## ordered AgCdIn0.5Ga0.5 (Pm), biaxially strained by +2.4% in the (001) plane
PET-OMAD-S (machine-learned potential) results
V/N: 20 Å³ per atom

## Ba4NiAsO8 (Cmmm), lattice parameters set to Ba4NiSbO8 values
HSE06 results
calculated bandgap: 1.3 eV